breaking of the Ge-O bond in a cluster model of GeO2, GeCl3-OGeH3, by HF with H3O⁺ participation in the aqueous phase, 3 more waters included explicitly, 1 mol dm⁻³ etchant with its components already associated, proceeds associatively
functional: ωB97M-V/SMD//B3LYP-D4
remark: this method missed its lab check
ΔGRC relative to isolated reactants (T = 25 °C): 33.6 kJ/mol
activation free energy ΔG‡ from the isolated reactants to TS1 at 25 °C (H transfer with formation of the Ge-F bond): 47.3 kJ/mol
Gibbs energy change from the separated reactants to the first intermediate (adduct) at 25 °C: 33.9 kJ/mol
free energy of intermediate 2 (an adduct) with respect to the isolated reactants at 25 °C: 29.9 kJ/mol
ΔG(TS3) vs. separated reactants (Ge–O formation, H transfer, 25 °C): 35.0 kJ/mol
G(INT3, adduct) − G(separated reactants) at 25 °C: 25.8 kJ/mol